{"compound": "platinum tantalum selenide (PtTa2Se6)", "space_group": "C2/m, No. 12", "method": "r2SCAN+D3(BJ)", "lattice parameter a [Å]": 12.58, "b [Å]": 3.383, "cell length c [Å]": 10.46, "density [g/cm3]": 8.588, "nearest-neighbor distance averaged over all atoms [Å]": 2.523, "β angle of the conventional unit cell [deg]": 116.5}